Calculations on gaseous ZnH(OMe) (name: hydrido(methoxo)zinc) with binary-encounter-Bethe (BEB) theory on Hartree-Fock orbitals with an ωB97M-V threshold (remark: not checked against measurements) yield a maximum total electron ionization cross section σ_max of 7.69 Å² and an incident electron energy at maximum ionization cross section of 86 eV. With DFT-r2SCAN, we obtain for Si_Ni at the Σ3 (111)[11̄0] STGB in CsCl-type NiAl (one solute atom per 0.57 nm²) (remark: not checked against measurements) a solute-induced change in the work of separation per solute atom in the Rice-Wang model, lowest-energy site on either fracture surface (negative = embrittling) of -1.34 eV, a change in ideal work of separation per area, solute in its most stable free-surface site on either side of -0.38 J m⁻² and a solute segregation energy to the free surface of NiAl, substitutional bulk reference, most favourable site on either fracture surface (negative favours segregation) of -2.64 eV.